DFT results

Within r2SCAN+U, SrEuNiO2Br2 (I4mm) is found to have a Vzz at the Sr nucleus of 2.49 ×10²¹ V/m², an EFG asymmetry parameter η at the Sr site of 0.03, a Sr NQCC (absolute value) of 18.3 MHz, a maximum strontium nuclear quadrupole resonance (NQR) frequency of 3.06 MHz, a Vzz at the Eu nucleus of 7.69 ×10²¹ V/m² and an EFG asymmetry parameter η at the Eu site of 0.51. Within r2SCAN+rVV10, Th2CBr3 (C2/m) is found to have a Vzz at the C nucleus of 0.46 ×10²¹ V/m² and an EFG asymmetry parameter η at the C site of 0.91. Ba2Au5Sn3 (Ibam) was studied in r²SCAN, where its Vzz at the Ba nucleus equals -1.97 ×10²¹ V/m², its EFG asymmetry parameter η at the Ba site equals 0.86, its Ba NQCC (absolute value) equals 11.3 MHz and its maximum barium nuclear quadrupole resonance (NQR) frequency equals 6.29 MHz. Cu12Zn3Ga (P4/mmm) was studied in r²SCAN, where its Vzz at the Ga nucleus equals -0.39 ×10²¹ V/m², its EFG asymmetry parameter η at the Ga site equals 0.00, its Ga NQCC (absolute value) equals 1.60 MHz and its maximum gallium nuclear quadrupole resonance (NQR) frequency equals 0.802 MHz. Ti2Zn (Cmcm) was studied in r²SCAN, where its Vzz at the Zn nucleus equals -0.91 ×10²¹ V/m², its EFG asymmetry parameter η at the Zn site equals 0.51, its Zn NQCC (absolute value) equals 2.68 MHz and its maximum zinc nuclear quadrupole resonance (NQR) frequency equals 0.768 MHz. PbGaNpCl6 (P-31c) was studied in r2SCAN+U, where its Vzz at the Cl nucleus equals -5.45 ×10²¹ V/m², its EFG asymmetry parameter η at the Cl site equals 0.47, its Cl NQCC (absolute value) equals 10.8 MHz and its maximum chlorine nuclear quadrupole resonance (NQR) frequency equals 5.58 MHz. LaMgIr2Ge2 (P-3m1) was studied in r²SCAN, where its Vzz at the La nucleus equals -7.10 ×10²¹ V/m², its EFG asymmetry parameter η at the La site equals 0.00, its La NQCC (absolute value) equals 35.4 MHz, its maximum lanthanum nuclear quadrupole resonance (NQR) frequency equals 7.58 MHz, its Vzz at the Mg nucleus equals 0.71 ×10²¹ V/m² and its EFG asymmetry parameter η at the Mg site equals 0.00. Within r²SCAN, RbSrH2F (P4/mmm) is found to have a Vzz at the Rb nucleus of -0.58 ×10²¹ V/m², an EFG asymmetry parameter η at the Rb site of 0.00, a Rb NQCC (absolute value) of 1.87 MHz, a maximum rubidium nuclear quadrupole resonance (NQR) frequency of 0.934 MHz, a Vzz at the Sr nucleus of -3.67 ×10²¹ V/m² and an EFG asymmetry parameter η at the Sr site of 0.00. TiFeGa2 (P4/mmm) was studied in r²SCAN, where its Vzz at the Ti nucleus equals 2.14 ×10²¹ V/m², its EFG asymmetry parameter η at the Ti site equals 0.00, its Ti NQCC (absolute value) equals 12.8 MHz, its maximum titanium nuclear quadrupole resonance (NQR) frequency equals 2.74 MHz, its Vzz at the Fe nucleus equals 2.25 ×10²¹ V/m² and its EFG asymmetry parameter η at the Fe site equals 0.00. Within r²SCAN, Ti2In (Cmcm) is found to have a Vzz at the In nucleus of 11.9 ×10²¹ V/m², an EFG asymmetry parameter η at the In site of 0.22, an In NQCC (absolute value) of 222 MHz and a maximum indium nuclear quadrupole resonance (NQR) frequency of 36.8 MHz. Within r²SCAN, YIrIn2 (Cmcm) is found to have a Vzz at the Y nucleus of 10.6 ×10²¹ V/m², an EFG asymmetry parameter η at the Y site of 0.86, a Vzz at the In nucleus of 9.40 ×10²¹ V/m², an EFG asymmetry parameter η at the In site of 0.37, an In NQCC (absolute value) of 176 MHz and a maximum indium nuclear quadrupole resonance (NQR) frequency of 28.9 MHz. Ac6PuO12 (R-3) was studied in r2SCAN+U, where its Vzz at the Ac nucleus equals -38.6 ×10²¹ V/m² and its EFG asymmetry parameter η at the Ac site equals 0.63.